DFT results

formula	system	method	remark	doping-induced shift of the lowest level of the split conduction band edge (minority spin) [eV]	spectral weight of the lowest minority-spin CBM-derived level [%]	doping-induced energy shift of the second-lowest CBM sublevel, minority spin [eV]	share of the conduction-band-edge spectral weight in its second-lowest split component (minority spin) [%]	minority-spin shift of the third-lowest conduction-band-edge sublevel upon doping [eV]	w3 of the split conduction band minimum (minority spin) [%]
2H-WSe₂ (P63/mmc) with a substitutional Tc_W density of 6.7×10²⁰ cm⁻³ (4.17% of the W sublattice)	bulk vdW solid, neutral dopant array, undoped-host lattice parameters from r2SCAN+rVV10, site point group mm2, SOC off	TASK on r2SCAN+rVV10 geometries	not checked against measurements; another form is close in energy, and other methods may prefer it; the conduction band edge is ill-defined	-0.225	22	-0.050	16	0.017	36